Q: What does RPBE//r2SCAN+rVV10 give for the etch step *AsH + HF(g) → F (on 1 In) + *AsH-H (HF splitting its H-F bond; once the site has reacted with 1 HF) on bare InAs(110) (1.57 nm² cell) (remark: not checked against measurements; the product is barely a minimum)?
A: The energy of the product state with respect to the non-interacting reactants is 0.43 eV.

Q: What does r2SCAN give for a Ga atom (bonded to 4 O at 1.81 to 1.87 Å) in amorphous In-Ga oxide (In:Ga = 2:1) (defect-free, quenched sample 6) (remark: such values missed their lab check; a learned potential made the glass)?
A: The NQCC C_Q for Ga-71 is 15.2 MHz and the η (EFG) is 0.48.